DFT results

At the r2SCAN meta-GGA level, SiGe (P-3m1) shows a lattice constant a of 3.907 Å, a lattice constant c of 6.460 Å, a density of 3.917 g/cm³, a mean distance to the nearest neighbour of 2.396 Å, a shortest distance from Ge to its first shell of neighbours of 2.413 Å and a longest distance from Ge to its first shell of neighbours of 2.420 Å.
At the r2SCAN meta-GGA level, AlBPSb (P3m1) (at 3 GPa) shows a theoretical smallest direct gap of 1.547 eV.
According to DFT (PBE), antifluorite beryllium carbide (-0.8% (001) biaxial strain) has an energy relative to the unstrained cell of 2.057 meV/atom and a mean in-plane stress, positive in tension of -4.821 GPa.
According to DFT (PBEsol), trigonal BeZnS2 (P3m1) (-1% [0001] uniaxial strain) has a hole mass (harmonic mean over directions) of 0.558 m_e, a shear modulus (Hill average) of 44.21 GPa, a Young's modulus (Hill average) of 113.6 GPa, an elastic constant C11 of 143.1 GPa and an elastic constant C12 of 59.04 GPa.
At the DFT (PBE) level, HfSiC2 (P-4m2) shows a shear modulus (Hill average) of 43.16 GPa, a Young's modulus (Hill average) of 119.2 GPa, an elastic constant C11 of 308.6 GPa, an elastic constant C12 of 60.20 GPa, an elastic constant C13 of 123.7 GPa and an elastic constant C33 of 272.3 GPa.
At the r2SCAN meta-GGA level, hexagonal SrZn5 (P6/mmm) shows a phonon-limited resistivity at 300 K of 15.1 μΩ cm.
At the DFT (PBE) level, alpha-zirconium (P6_3/mmc) (P = 4.5 GPa) shows a density of states within about 0.2 eV of the Fermi level of 1.006 states/eV per atom and a mean Fermi velocity of 3.379 10⁵ m/s.
At the DFT (PBEsol) level, hexagonal Ni3AgIn2 (P-6m2) shows an elastic constant C33 of 214.2 GPa, an elastic constant C44 of 40.00 GPa, a Drude plasma energy (mean over directions) of 4.106 eV, a Drude plasma energy (in the basal plane) of 3.746 eV, a Drude plasma energy (along c) of 4.745 eV and a resistivity times mean free path, ρλ (mean over directions) of 13.43 10⁻¹⁶ Ω m².